Calculated properties

A C atom (in C4H8O; bonded to H, O and C, and to O of the surface) of reacted butanal (inserted into a surface Si-O bond) on dried amorphous SiO2, with strained, exposed Si and 1.4 free OH per nm² (coverage 0.69 per nm²) was studied in HSE06 ΔSCF on r2SCAN+rVV10 geometries (remark: not checked against measurements; one small patch, and a learned potential made the glass; the surface is metastable, as it has a lower form; other products may be lower), where its core-level C 1s binding-energy shift (relative to C bonded to H, O and C in gaseous butanal) equals 0.24 eV.

polar Pca2₁ Hf0.5Zr0.5O2 containing Al on 6.25% of cation sites together with compensating O-site vacancies on 1.56% of O sites ((001) epitaxial film, biaxial strain of 0%, alloy modelled by one Hf15Zr15Al2O63 SQS, spatially uniform switching by oxygen transit through the metal planes, via Pbcm) was studied in DFT-LDA (remark: not checked against measurements), where its polarization reversal barrier equals 139.8 meV per formula unit, its energy difference between the reversed and initial states at fixed dopant positions equals 11.7 meV per formula unit and its Ps along c (ΔP/2) equals 71.0 μC cm⁻².

An O atom (bonded to 3 Al at 1.73 to 2.01 Å; 1.4 Å from the defect's centre; 2.3 Å into the amorphous Al2O3 from the interface) at an O vacancy with added 2 H (charge +2; 1.4 Å into the amorphous Al2O3 from the interface) in a stack of amorphous Al2O3/amorphous InGaZn4O7 heterostructure was studied in r2SCAN ΔSCF on HSE06 geometries (remark: atoms' shifts narrowly missed their lab check; one small model of the interface; includes a wider rearrangement of the stack), where its ΔEB(O 1s) relative to the same atom in the defect-free system equals 1.68 eV.

an O vacancy in a stack of amorphous Al2O3 sandwiched between W(110) electrodes, with an excess of 6.2 O per nm² (site in the amorphous Al2O3 film with 4 Al bonds, 5.4 Å from the electrode's outermost plane at interface 1, 8.8×10¹³ cm⁻²) was studied in HSE06 hybrid DFT (remark: one site in one model), where its charge state of the defect when the electrode sets the Fermi level equals 2 e and its shortest distance across the vacancy, Al-Al equals 3.16 Å.